First-principles data

formula; space group; case; method; band gap of the HSE06 run from which G0W0 starts [eV]
MgMn2SnO6; R3; start: HSE06; DFT (HSE06); 1.30
inverse spinel FeGa2O4; Imma, No. 74; start: HSE06; DFT (HSE06); 1.28